DFT results

- BaMnFeAs2 (I-4m2), (100) slab, 7.9 Å thin film: r2SCAN+rVV10 work function 3.80 eV
- Ru2ZnAl3 (P4/mmm), (101) slab, 8.7 Å thin film: HSE work function 3.84 eV
- YInBi2 (P4/mmm), (110) surface, 11.8 Å film: GGA-PBEsol work function 3.87 eV
- Fe3Co2Ni (P3m1), (11-20) slab, 6.1 Å thin film: HSE (remark: not the ground state) work function 3.85 eV
- AuIn8 (I4/mmm), (100) slab, 14.7 Å thin film: HSE work function 3.93 eV
- Ni2Si (Pmmn), (010) slab, 5.6 Å thin film: MGGAC work function 5.06 eV; vs measured: Ni2Si (Pnma): work function 4.79 eV (polycrystal)
- Pd6Zn2B (Fm-3m), (111) surface, 13.7 Å film: r2SCAN+D3(BJ)-ATM (remark: doubtful) work function 4.73 eV
- YCuP (P-6m2), (11-20) surface, 11.7 Å film: HSE work function 3.82 eV